Computed values

baddeleyite-type hafnium oxide, point defect Ni_i, net spin moment: 0 μB for charge 0, 1 μB for charge -1 by DD-r2SCAN (remark: a lower electronic state was found; one charge is never the lowest (negative U); such values missed their lab check) => vertical photoionization energy for electron emission from charge state -1 1.99 eV